Calculated properties

scalar-relativistic MP2 predicts that the lithium–iron neutral-atom pair in isolation (lowest-lying state found, measured from the free-atom dissociation limit) (remark: not checked against measurements) has an interatomic potential energy U(r) at r = 0.07 Å of 9736.9 eV, an interatomic potential energy U(r) at r = 0.1 Å of 5731.9 eV, an interatomic potential energy U(r) at r = 0.125 Å of 4025.8 eV, an interatomic potential energy U(r) at r = 0.15 Å of 2967.7 eV, an interatomic potential energy U(r) at r = 0.2 Å of 1744.0 eV and an interatomic potential energy U(r) at r = 0.25 Å of 1085.2 eV.

scalar-relativistic LDA predicts that an isolated pair of neutral Se and Mo atoms (lowest electronic state found, relative to the separate atoms) (remark: not checked against measurements) has an interatomic potential energy U(r) at r = 0.3 Å of 8958.0 eV, an interatomic potential energy U(r) at r = 0.35 Å of 5983.6 eV, an interatomic potential energy U(r) at r = 0.4 Å of 4157.8 eV, an interatomic potential energy U(r) at r = 0.45 Å of 3015.8 eV, an interatomic potential energy U(r) at r = 0.5 Å of 2187.8 eV and an interatomic potential energy U(r) at r = 0.6 Å of 1156.9 eV.

scalar-relativistic ωB97M-V gives an isolated pair of neutral Sr and Zr atoms (lowest electronic state found, relative to the separate atoms) (remark: not checked against measurements) an interatomic potential energy U(r) at r = 2.2 Å of 1.924 eV, an interatomic potential energy U(r) at r = 2.4 Å of 1.063 eV and an interatomic potential energy U(r) at r = 2.6 Å of 0.523 eV.

scalar-relativistic PBE0 gives the rubidium–xenon neutral-atom pair in isolation (lowest-lying state found, measured from the free-atom dissociation limit) (remark: not checked against measurements) an interatomic potential energy U(r) at r = 0.7 Å of 1005.9 eV, an interatomic potential energy U(r) at r = 0.8 Å of 615.5 eV, an interatomic potential energy U(r) at r = 0.9 Å of 395.7 eV, an interatomic potential energy U(r) at r = 1 Å of 267.2 eV, an interatomic potential energy U(r) at r = 1.1 Å of 186.7 eV and an interatomic potential energy U(r) at r = 1.2 Å of 132.6 eV.

scalar-relativistic MP2 gives the titanium–iron neutral-atom pair in isolation (lowest-lying state found, measured from the free-atom dissociation limit) (remark: not checked against measurements) an interatomic potential energy U(r) at r = 0.25 Å of 6534.7 eV, an interatomic potential energy U(r) at r = 0.3 Å of 4180.0 eV, an interatomic potential energy U(r) at r = 0.35 Å of 2802.9 eV, an interatomic potential energy U(r) at r = 0.4 Å of 1968.8 eV, an interatomic potential energy U(r) at r = 0.45 Å of 1435.9 eV and an interatomic potential energy U(r) at r = 0.5 Å of 1046.6 eV.

scalar-relativistic r2SCAN gives an isolated pair of neutral P and Pd atoms (lowest electronic state found, relative to the separate atoms) (remark: not checked against measurements) an interatomic potential energy U(r) at r = 1.2 Å of 35.66 eV, an interatomic potential energy U(r) at r = 1.3 Å of 21.08 eV, an interatomic potential energy U(r) at r = 1.4 Å of 11.93 eV, an interatomic potential energy U(r) at r = 1.5 Å of 6.103 eV, an interatomic potential energy U(r) at r = 1.6 Å of 2.384 eV and an interatomic potential energy U(r) at r = 1.8 Å of -1.359 eV.

scalar-relativistic r2SCAN predicts that the rhodium–silver neutral-atom pair in isolation (lowest-lying state found, measured from the free-atom dissociation limit) (remark: not checked against measurements) has an interatomic potential energy U(r) at r = 2.4 Å of -1.712 eV.

scalar-relativistic ωB97M-V gives the beryllium–tantalum neutral-atom pair in isolation (lowest-lying state found, measured from the free-atom dissociation limit) (remark: not checked against measurements; lacks spin-orbit coupling, which matters here) an interatomic potential energy U(r) at r = 2.2 Å of -0.405 eV.